DFT (r2SCAN) predicts that tetragonal Co1 Zr2 (I4/mcm) has a highest magnetic moment on any atom of 0.87 μB, a volume magnetization μ<sub>0M</sub> of 0.00 T, an absolute value of the spin polarization at E<sub>F</sub> of 0.00 % and a min(E<sub>non</sub>-FM) − E<sub>FM</sub> of -19.7 meV per magnetic atom. DFT (r2SCAN) predicts that tetragonal C3 U2 Y1 (I4/mmm) has a highest magnetic moment on any atom of 1.13 μB, a volume magnetization μ<sub>0M</sub> of 0.00 T, an absolute value of the spin polarization at E<sub>F</sub> of 0.00 % and a min(E<sub>non</sub>-FM) − E<sub>FM</sub> of -35 meV per magnetic atom.